Calculated properties

| formula | symmetry | functional | bulk modulus K [GPa] |
|---|---|---|---|
| PdCoOS | R3m | SevenNet-l3i5 (machine-learned potential) | 142 |